First-principles data

crystal	space group	case	method	remark	result
Ti2NbAl3	P-3m1	-	GGA-PBEsol	-	average DOS within approximately ±0.2 eV of the Fermi level 0.647 states/eV per atom; GH 54.78 GPa; E_Hill 143.1 GPa; C11 211.2 GPa; C12 121.0 GPa; C13 38.55 GPa
Li3AuH4O4	Cm	atomically thin sheet, 1 layer	PBE+D3(BJ)	-	cleavage energy Ecl 1.1 J/m^2
In2SeS	Pmn21	(100) surface, 4.0 Å film	LDA	-	conduction band minimum below the vacuum level 4.6 eV
Zr3Cu4Pb2	P-62m	-	GGA-PBEsol	-	volume 18 Å^3/atom
PtCdInZn	P4mm	-	GGA-PBEsol	-	volume 18 Å^3/atom
SnGeSeTe	R3m	-	MACE-MPA-0 (machine-learned potential)	-	softest optical mode frequency at q = 0 (negative if unstable) 58.63 cm^-1
NiCuZn2	Pmmm	(110) surface, 6.3 Å film	r²SCAN	doubtful: it includes the strain energy of another functional's geometry	γ_surf 1.4 J/m^2
Mg2BiSb3O12	Cmm2	-	r²SCAN	-	volume 12 Å^3/atom
Mo4SSe4Te3	P3m1	tantalum at the molybdenum position (site 1 of 4), 1 in 12	rev-vdW-DF2	doubtful	c-axis lattice parameter 26.50 Å
RuRhCoAl3(010)	Amm2	6.2 Å film	GGA-PBEsol	-	electron work function 4.8 eV
GeSiO4	C2221	-	MACE-MPA-0 (machine-learned potential)	-	volume 16 Å^3/atom
Pt3Zn3Al2	Pm	-	GGA-PBEsol	-	average DOS within approximately ±0.4 eV of the Fermi level 0.289 states/eV per atom
Mg5Zn	P2/m	lithium at the zinc position, 1 in 4	PET-MAD-S 1.6 (machine-learned potential)	-	ΔE_sub -0.1 eV
PtPdCo2	Pmmm	(110) surface, 4.4 Å film	GGA-PBE	-	mean distance to the closest neighbouring atom 2.522 Å; film thickness t from the outermost nuclear positions 2.304 Å; shortest interatomic distance 2.462 Å
InGaNAs	Pmm2	under -2% of biaxial strain in the (100) plane (on the ordered crystal's own axes)	GGA-PBEsol	-	lattice constant a 3.625 Å; lattice constant b 3.776 Å; c-axis lattice parameter 5.344 Å
Zr4Ti4N5	P-4m2	-	LDA	-	average DOS within approximately ±0.4 eV of the Fermi level 0.602 states/eV per atom
GdGaO3 (gadolinium orthogallate)	C2/m	(001)-oriented surface, 11.6 Å film	GGA-PBEsol	-	mean distance to the closest neighbouring atom 1.942 Å; film thickness t from the outermost nuclear positions 10.26 Å; shortest interatomic distance 1.780 Å
Al2NP	C222	O substituting for P, under +0.8% of biaxial strain in the (110) plane (on the ordered crystal's own axes), 1 in 8	GGA-PBE	-	average DOS within approximately ±0.4 eV of the Fermi level 0.077 states/eV per atom
Nb3Mo4(100)	C2/m	10.1 Å film	r²SCAN	-	electron work function 4.1 eV
pyrochlore yttrium digermanate	Fd-3m	gallium at the germanium position, 1 in 8	GGA-PBE	-	lattice constant a 10.04 Å; mean dopant–neighbour distance over the 6 closest atoms 2.007 Å; lattice volume change on a per-atom basis 0.750 %
SiGe	P21	neutral germanium vacancy (site 1 of 8), 32-atom cell	r²SCAN	-	mean radial shift ⟨Δr⟩ of the defect's first neighbours (negative if inward) -0.229 Å; maximum atomic displacement in the host lattice 0.290 Å
Ga3AlB2P6	Cm	-	GGA-PBE	-	volume 17 Å^3/atom
WMoO4	Cmmm	-	PET-OMAD-S (machine-learned potential)	-	volume 11 Å^3/atom
Ta2PdSe6	C2/m	neutral selenium vacancy (site 3 of 3), 27-atom cell	rev-vdW-DF2	-	average DOS within approximately ±0.4 eV of the Fermi level 0.327 states/eV per atom